- ZrNiAl-type AlPdTb: DFT-r2SCAN superconducting transition temperature for μ* = 0.10 without 4f moments 1.2 K, superconducting transition temperature for μ* = 0.16 without 4f moments 0.30 K
- InSm2Ge2 (space group P4/mbm, tetragonal): DFT-r2SCAN superconducting transition temperature for μ* = 0.10 without 4f moments 1.9 K, superconducting transition temperature for μ* = 0.16 without 4f moments 0.66 K
- CdCoTb4 (space group F-43m, cubic): DFT-r2SCAN superconducting transition temperature for μ* = 0.10 without 4f moments 1.1 K, superconducting transition temperature for μ* = 0.16 without 4f moments 0.32 K
- Ga3RuHo (space group Pm-3m, cubic): DFT-r2SCAN superconducting transition temperature for μ* = 0.10 without 4f moments 0.62 K, superconducting transition temperature for μ* = 0.16 without 4f moments 0.00 K
- Al8Cu4Tb (space group I4/mmm, tetragonal): DFT-r2SCAN superconducting transition temperature for μ* = 0.10 without 4f moments 0.00 K, superconducting transition temperature for μ* = 0.16 without 4f moments 0.00 K
- Ni4HoB (space group P6/mmm, hexagonal): DFT-r2SCAN superconducting transition temperature for μ* = 0.10 without 4f moments 0.00 K, superconducting transition temperature for μ* = 0.16 without 4f moments 0.00 K
- PtNd (space group Cmcm, orthorhombic): DFT-r2SCAN superconducting transition temperature for μ* = 0.10 without 4f moments 0.16 K, superconducting transition temperature for μ* = 0.16 without 4f moments 0.00 K
- OsDyB2 (space group Pnma, orthorhombic): DFT-r2SCAN superconducting transition temperature for μ* = 0.10 without 4f moments 5.6 K, superconducting transition temperature for μ* = 0.16 without 4f moments 2.4 K
- Sn2Pr (space group Cmmm, orthorhombic): DFT-r2SCAN superconducting transition temperature for μ* = 0.10 without 4f moments 0.88 K, superconducting transition temperature for μ* = 0.16 without 4f moments 0.21 K
- Cu2TmGe2 (space group I4/mmm, tetragonal): DFT-r2SCAN superconducting transition temperature for μ* = 0.10 without 4f moments 0.00 K, superconducting transition temperature for μ* = 0.16 without 4f moments 0.00 K
- Ag2NdSi2 (space group I4/mmm, tetragonal): DFT-r2SCAN superconducting transition temperature for μ* = 0.10 without 4f moments 0.00 K, superconducting transition temperature for μ* = 0.16 without 4f moments 0.00 K
- Tb3SiBr3 (space group I4132, cubic): DFT-r2SCAN superconducting transition temperature for μ* = 0.10 without 4f moments 0.00 K, superconducting transition temperature for μ* = 0.16 without 4f moments 0.00 K